Simulation summary

SCAN predicts that Ge4SSe3 (Pm, #6) (remark: doubtful: it includes the strain energy of another functional's geometry) has a formation energy from the elements of -0.2 eV per atom.
PBE0@PBE gives HfZrO4 (P-4m2, #115) ((001) plane strained biaxially by +0.5%) a calculated minimum direct band gap of 7.048 eV.
PBEsol gives LaBiTi2O6 (P4/mmm, #123) (pressure: 8 GPa) a volume of 12 Å^3/atom.
RPBE gives 3R-MoSSe (R3m, #160) (remark: doubtful: it includes the strain energy of another functional's geometry) a formation energy from the elements of -0.6 eV per atom.
PBEsol predicts that LaYO3 (P3m1, #156) (+2% axial strain in the [11-20] direction) has a total energy per atom referenced to zero strain of 1.141 meV/atom and a σ (uniaxial, tension positive) of 1.433 GPa.
PBEsol+D3 predicts that tetragonal CsAuI3 has a calculated minimum direct band gap of 0.743 eV. Measurements on it find an optical gap of 1.31 eV (distorted perovskite, optical reflectivity).
SevenNet-0 (machine-learned potential) gives BaSrPb2O6 (Cmmm, #65) a bulk modulus B of 101 GPa.
GFN1-xTB (tight binding) gives GaB5N4P2 (Amm2, #38) (remark: without LO-TO splitting) a maximum zone-center phonon frequency (no LO-TO splitting) of 1353 1/cm.